First-principles data

At the DFT (r2SCAN) level, tetragonal HfNi2Si2 in No. 139 (+2% uniaxial deformation along [001]) shows an a-axis length of 3.696 Å, a unit cell dimension c of 9.813 Å, a D_calc of 8.723 g/cc, a mean nearest-neighbour distance of 2.377 Å, a shortest Hf–neighbor distance in the first coordination shell of 2.859 Å and a longest Hf bond length in the first coordination shell of 3.071 Å.